DFT results

Crystal  Symmetry  System  Functional  Remark  Result
Sr2ZnUO6  P21/c  -  r2SCAN meta-GGA  -  rms displacement along one axis at 298 K (Sr) 0.092 Å; rms displacement along one axis at 298 K (Zn) 0.081 Å; rms displacement along one axis at 298 K (U) 0.063 Å; rms displacement along one axis at 298 K (O) 0.099 Å
monoclinic K₃NpO₄(OH)₂·2H₂O  P2₁/c, monoclinic  at 300 K  r2SCAN meta-GGA  -  frequency below which heat is carried in 100 nm grains (50%) 40 cm-1; frequency below which heat is carried in 100 nm grains (90%) 152 cm-1
orthorhombic perovskite TbRhO₃  -  at 600 K  r2SCAN meta-GGA  -  frequency below which heat is carried (50%) 70 cm-1; frequency below which heat is carried (90%) 382 cm-1
Ag2TeS3  Cc  -  r2SCAN meta-GGA  signs depend on the cell's orientation  Pockels coefficient (r33) 7.79 pm/V; Pockels coefficient (r21) -3.38 pm/V; Pockels coefficient (r62) -2.90 pm/V; Pockels coefficient (r53) -2.71 pm/V; Pockels coefficient (r31) -2.61 pm/V; Pockels coefficient (r11) 1.60 pm/V